Computed values

1. monoclinic Cr₅O₈ (C2/m, monoclinic): hybrid DFT (HSE06) sizes of the largest moments within atomic spheres (Cr) 2.29 μB, sizes of the largest moments within atomic spheres (O) 0.15 μB
2. tetragonal Ce₂S₅ (P4₂/nmc, tetragonal): DFT (r2SCAN) formation energy -1.74 eV/atom
3. monoclinic Cu₂GaTe₂S (Cc, monoclinic): DFT (r2SCAN) field gradient Vzz (Ga) -2.95 ×10²¹ V/m², field gradient's asymmetry (Ga) 0.50, quadrupole coupling size (Ga) 12.2 MHz, highest NQR line (Ga) 6.35 MHz, field gradient Vzz (S) 5.83 ×10²¹ V/m², field gradient's asymmetry (S) 0.15
4. hexagonal Ti₂PdAuAl₂ (P6̄m2, hexagonal): DFT (r2SCAN) states at the Fermi level per eV per atom of its element (Ti 3d) 0.84, states at the Fermi level per eV per atom of its element (Pd 4d) 0.18, states at the Fermi level per eV per atom of its element (Au 5d) 0.092, states at the Fermi level per eV per atom of its element (Al 3p) 0.23
5. monoclinic C₁₀H₁₈N₂O₇ (Pc, monoclinic): r2SCAN+rVV10 energy above hull 168 meV/atom, cohesive energy 4.52 eV/atom, density 1.65 g/cm³
6. anti-cotunnite Mg₂Sn: DFT (r2SCAN) states at Fermi level with spin-orbit coupling 0.21 per eV per atom
7. Yb2CoH5 (I4mm): hybrid DFT (HSE06) computed least direct gap 1.16 eV
8. orthorhombic GdRuCu (Imma, orthorhombic): DFT (r2SCAN) states at the Fermi level per eV per atom of its element (Gd 5d) 0.55, states at the Fermi level per eV per atom of its element (Gd 4f) 0.032, states at the Fermi level per eV per atom of its element (Ru 4d) 0.89, states at the Fermi level per eV per atom of its element (Cu 3d) 0.12
9. orthorhombic Hf₃TiPt₂N (Immm, orthorhombic): DFT (r2SCAN) mean interband ε2 from 800 to 2500 nm 31
10. tetragonal Sc₂MoGe₂ (P4/mbm, tetragonal): DFT (r2SCAN) resistivity times mean free path along worst axis 49.9 ×10⁻¹⁶ Ω m²
11. K2NaSb (P63/mmc): r2SCAN+rVV10 electron mass (in the ab plane) 0.17 m_e, electron mass (along c) 0.19 m_e
12. monoclinic CoGeAs (P2₁/c, monoclinic): DFT (r2SCAN) elastic constant (C46) -0.1 GPa